ordered Cd₀.₅Zn₀.₅Ga₃ in P4/mmm
functional: WC
remark: doubtful: it includes the strain energy of another functional's geometry
formation enthalpy: 0.05 eV atom⁻¹

Ta₂NbAsN₂ in Amm2
functional: LDA
formation enthalpy: -1.04 eV atom⁻¹

Ba₄H₄AtCl₃ in I4mm
functional: r2SCAN
formation enthalpy: -1.71 eV atom⁻¹

SiP in P6₃/mmc
functional: HSE06+D3(BJ)
formation enthalpy: 0.02 eV atom⁻¹
observed: SiP (Cmc21): formation enthalpy -61.9 kJ/mol, or -0.321 eV/atom (298 K)

strontium tin oxide Sr₂Sn₃O₈ in C2/m
functional: HSE06
formation enthalpy: -2.14 eV atom⁻¹

strontium aluminum sulfide Sr₃Al₂S₆ in I4/mmm
functional: WC
remark: doubtful: it includes the strain energy of another functional's geometry
formation enthalpy: -1.65 eV atom⁻¹

YBiV2O8 in I-4m2
functional: r2SCAN
formation enthalpy: -2.70 eV atom⁻¹

ordered Ba₂Sb₀.₇₅As₀.₂₅ in Amm2
functional: r2SCAN
formation enthalpy: -1.07 eV atom⁻¹